Task: estimate the LAK result for AlIn3N4 (Pm-3m) (remark: doubtful: it includes the strain energy of another functional's geometry).
Answer: AlN–InN mixing energy (Fm-3m endmembers as reference) 224.1 meV/atom

Task: estimate the r²SCAN+rVV10 result for PbSnI6 (R3).
Answer: directional harmonic mean hole mass ⟨1/mh*⟩⁻¹ 0.922 m_e

Q: What does PBEsol give for a neutral cobalt-on-iridium antisite defect in IrCo3 (P-6m2) (36-atom cell)?
A: The mean radial shift ⟨Δr⟩ of the defect's first neighbours (negative if inward) is -0.029 Å and the greatest distance moved by any host atom is 0.032 Å.

Q: What does MACE-MPA-0 (machine-learned potential) give for a (110)-oriented Ti2N2O surface (Cmc21) (15.6 Å film) (remark: doubtful: the cells may differ in a second way, such as a distortion that only some of them made, so their differences needn't come from the stated change)?
A: The γ_surf is 0.2 J/m2.

Task: estimate the PBEsol result for a (010)-oriented NaLiTi2O4 surface (C2/m) (7.3 Å film).
Answer: DOS near EF (about ±0.2 eV) 0.302 states/eV per atom

Q: What does SevenNet-0 (machine-learned potential) give for a neutral oxygen vacancy (4-fold site) in lanthanum yttrium oxide (P3m1) (30-atom cell, from the pure elements)?
A: The defect formation energy is 6.5 eV.

Q: What does r2SCAN give for a (11-20)-oriented Ga2SbBi surface (R3m) (4.5 Å film)?
A: The calculated min. direct gap is 1.420 eV.

Q: What does PBE give for a neutral aluminum-on-iridium antisite defect in Ru2IrCuAl4 (Pmmm) (32-atom cell, from the pure elements)?
A: The defect formation energy is 2.0 eV.